DFT results

1. gas-phase reaction SiBr4 + H2O → SiBr3(OH) + HBr: ωB97M(2)//PBE0-D3(BJ) reaction enthalpy at 298 K -21.4 kJ/mol
2. gas-phase reaction Ir(cod)Cp → IrCp + cod, cod: 1,5-cyclooctadiene: ωB97M(2)//PBE0-D3(BJ) (remark: not checked against measurements) reaction enthalpy at 298 K 535.3 kJ/mol
3. gas-phase reaction Hf(MeCp)2(CH3)2 + cyclo[CH2SiH2CH2SiH2] → Hf(CH2SiH2CH2SiH2CH3)(MeCp)2(CH3), second reactant: a molecular model of a carbosilane ring of two Si; surface modeled: a low-k organosilicate: r²SCAN-D4//ωB97X-D3(BJ) (remark: not checked against measurements) reaction enthalpy at 298 K -105.8 kJ/mol
4. gas-phase reaction V(NMe2)4 → VH(NMe2)3 + MeN=CH2: r²SCAN-D4//PBE0-D3(BJ) (remark: not checked against measurements) reaction enthalpy at 298 K 201.1 kJ/mol
5. formation of RhH(CH3)Cl(PF3) from RhCl(PF3) and CH4 by gas-phase oxidative addition: PW6B95-D3(BJ)//ωB97X-D3(BJ) (remark: the same calculation in ωB97M-V missed its lab check on transition metals' reaction enthalpies) reaction enthalpy at 298 K -46.6 kJ/mol
6. gas-phase reaction Pb(OiPr)4 → PbH(OiPr)3 + Me2CO: r²SCAN-D4//PBE0-D3(BJ) (remark: not checked against measurements) reaction enthalpy at 298 K 56.4 kJ/mol
7. the gas-phase reaction Al(CH3)2F → Al(CH3)F + CH3: rev-vdW-DF2//PBE0-D3(BJ) (remark: not checked against measurements) reaction enthalpy at 298 K 328.7 kJ/mol
8. gas-phase reaction BCl2(NMe2) → BHCl2 + MeN=CH2: r²SCAN-D4//PBE0-D3(BJ) (remark: not checked against measurements) reaction enthalpy at 298 K 233.2 kJ/mol